Calculated properties

DFT-PBEsol gives the Ta-Sn compound Ta₅Sn (No. 65) (remark: without LO-TO splitting) a highest Γ-point phonon frequency of 213 cm^-1. DFT-HSE06 gives YRuPO (No. 129) a density of states within about 0.2 eV of the Fermi energy of 0.215 states/eV per atom. DFT-PBEsol predicts that Tl2LiCrH6 (P-3m1) (remark: without LO-TO splitting) has a highest Γ-point phonon frequency of 1500 cm^-1. MACE-MPA-0 (machine-learned potential) gives Ba₃S (barium sulfide) (No. 67) a cell volume per atom of 44 Å³ per atom.